Simulation summary

1. reduced-density amorphous InGaZnO₄ (ρ = 5.53 g cm⁻³), O atom (of a hydroxyl; neighbours In at 2.13 Å (which has 4 O), In at 2.25 Å (6 O), In at 2.40 Å (6 O); H at 0.978 Å; 0.98 Å from the defect) at an O vacancy holding two H (charge +2; as one H on metal and a hydroxyl; the missing O was bonded to 2 In and 2 Zn; nearest metals In at 1.9 Å, In at 2.1 Å, Zn at 2.4 Å, Zn at 3.1 Å and Ga at 3.6 Å): HSE06 on r2SCAN geometries (remark: such values missed their lab check; a learned potential made the glass) quadrupole coupling C_Q of ¹⁷O -5.98 MHz, field-gradient asymmetry η 0.42